G0W0 from r²SCAN run on Ag2TiS3 (P31m, #157) finished: G0W0 quasiparticle lifetime of electrons 15 eV above the conduction band minimum = 0.46 fs
G0W0 from r²SCAN run on LiAg3Ti2Se6 (P31m, #157) finished: G0W0 quasiparticle lifetime of electrons 15 eV above the conduction band minimum = 0.46 fs
G0W0 from r²SCAN run on Rb4TeO5 (P-1, #2) finished: G0W0 quasiparticle lifetime of electrons 15 eV above the conduction band minimum = 2.41 fs
G0W0 from r²SCAN run on NaAg3Ti2Se6 (P31m, #157) finished: G0W0 quasiparticle lifetime of electrons 15 eV above the conduction band minimum = 0.48 fs